First-principles data

DD-PBE0 on HSE06 geometries gives O on the N site next to a B vacancy in zincblende BN (charge -1, spin 1/2, about Cs symmetry, nucleus: B with 4 N at 1.51 to 1.59 Å, 1.51 Å from the atom with the most spin) an a_iso(¹¹B) of -18.0 MHz, a dipolar hyperfine coupling T of ¹¹B (A∥ = a_iso + 2T) of 2.57 MHz, a boron-11 quadrupole coupling constant (QCC) of 0.48 MHz and a Voronoi spin population of the atom of -0.008 electrons.